Al5N2Sb3 (Imm2, no. 44) by BEEF-vdW -> calculated energy gap 0.00 eV
NaAu3TiS4 (P-43m, no. 215) by HSE06 hybrid DFT -> calculated energy gap 1.17 eV